DFT results

## Ba2FeF6 [Cmce]
PBE+U results
magnetic moment per atom: 0.00 μB per atom

## LiSbSe2, sheet, +2% biaxial strain in its plane
DFT (PBE) results
lowest zone-centre optic mode frequency (negative when imaginary): -88.70 1/cm

## ScCuTe2 [P3m1], +2% [11-20] uniaxial strain
PET-OMat-S+D3(BJ) (machine-learned potential) results
remark: without LO-TO splitting
highest optical phonon frequency at Γ: 232 1/cm

## ordered Ge0.875Si0.125 [P3m1], -1% equibiaxial strain in (0001)
PBE0 results
theoretical energy band gap: 1.27 eV

## Ge4WPbO8 [P2/m], keeping the Ge4WSnO8 lattice
LAK results
mean density of states in a window of roughly ±0.4 eV centred on EF: 0.222 states/eV per atom

## TiW2S3Se3 [P3m1]
DFT-LDA results
mean density of states in a window of roughly ±0.2 eV centred on EF: 0.353 states/eV per atom

## CuTa [Pm-3m]
DFT (PBEsol) results
compression modulus: 206 GPa

## α-Pt2Si
CHGNet 0.3.0 (machine-learned potential) results
remark: doubtful
lowest zone-centre optic mode frequency (negative when imaginary): 97.26 1/cm

## hexagonal-diamond Ge, +3.6% equibiaxial strain in (0001)
DFT (PBEsol) results
strain component in the direction normal to (0001): -1.039 %

## NaBiTi2O6 [P4mm]
PBE+U results
remark: doubtful
directional harmonic mean hole mass ⟨1/mh*⟩⁻¹: 1.553 m₀

## Bi2SbTe3 [P-3m1], -0.8% biaxial strain in the (0001) plane
DFT (PBEsol) results
mean density of states in a window of roughly ±0.2 eV centred on EF: 0.577 states/eV per atom
strain energy Es: 0.688 meV per atom
avg. in-plane stress (+ = tension): -0.390 GPa

## ordered Ga1.5Al0.5O3 [R3], +2% equibiaxial strain in (0001)
DFT (PBE) results
directional harmonic mean hole mass ⟨1/mh*⟩⁻¹: 1.735 m₀
strain energy Es: 10.23 meV per atom
avg. in-plane stress (+ = tension): 8.629 GPa

## β-SiC
DFT (PBE) results
theoretical direct band gap: 4.521 eV
observed: smallest direct gap 6.0 eV (3C, 298 K)

## HfZrSe4, sheet
HSE06@PBE results
theoretical direct band gap: 1.461 eV

## CdHgSeTe [R3m]
TPSS results
remark: doubtful: it includes the strain energy of another functional's geometry
total energy with respect to the I-4m2 structure: 8.49 meV per atom

## zinc-blende InN
DFT (PBEsol) results
compression modulus: 136 GPa
observed: InN (wurtzite, P63mc): bulk modulus 139 GPa (from measured elastic constants)